* CrTeO3F3 in R3: r²SCAN+U (remark: the magnetic order is undecided) total magnetic moment per atom 0.0 μB/atom
* MnFeO2(OH)2 in P21: r²SCAN maximum local moment m_max 3.75 μ_B, net magnetization 0.00 T, energy by which FM order is favored over the best competing order -213 meV per magnetic atom
* orthorhombic CuSrO2: r²SCAN mass density 5.34 g/cc, E_coh 4.71 eV per atom [measured: density 5.32 g/cm³ (single crystal, X-ray density)]
* Fe2Na3O5 in P1: r²SCAN+U average volume per atom 11 Å3/atom